DFT results

Crystal & Symmetry & System & Functional & D(E) averaged from about 0.4 eV below to about 0.4 eV above E$_F$ [states/eV per atom] \\
\hline
ZrTa$_2$Ir$_9$ & P4/mmm, no. 123 & neutral tantalum vacancy (V$_\text{Ta}$), 24-atom supercell & BEEF-vdW & 0.787 \\